LDA gives ordered InGa0.5Al0.5S3 in R3 (R3 order with 50% unlike pairs) (remark: doubtful: it includes the strain energy of another functional's geometry) a configurational energy relative to the ordered R3 structure containing 25% unlike pairs of 9.465 meV atom⁻¹.